Calculated properties

Calculations on Al5 Co1 Rh4 in P4/m with mBEEF (remark: doubtful: it includes the strain energy of another functional's geometry) yield an E_f of -1.17 eV per atom.